Simulation summary

Q: What does LAK on r²SCAN geometries give for an O atom (bonded to 1 In and 2 Ga; 2.93 Å from the defect) at interstitial H (charge +1; as a hydroxyl; nearest metals In at 2.3 Å, Ga at 2.4 Å, In at 2.5 Å, Ga at 2.6 Å and Ga at 2.9 Å) in InGaZnO<sub>4</sub> in the amorphous state (remark: such values missed their lab check; a learned potential made the glass)?
A: The ¹⁷O quadrupolar coupling constant C_Q is 3.27 MHz.

Q: What does r²SCAN ΔSCF on r²SCAN+rVV10 geometries give for a C atom (in a molecule with no bond to the surface; bonded to H, 2 C and Ru; C-C 1.44 to 1.52 Å, C-Ru 2.16 Å; one of 4 alike) of intact adsorbed (benzene)(1,3-cyclohexadiene)ruthenium on hydroxylated α-cristobalite SiO<sub>2</sub>(101) (single silanols, 4.9 OH/nm²) (surface coverage 0.61 nm⁻²) (remark: its lab check passed, but had no case like this)?
A: The C 1s core-electron binding energy (CEBE) from the adsorbate-free substrate's vacuum level on a scale anchored to one measured line is 289.36 eV.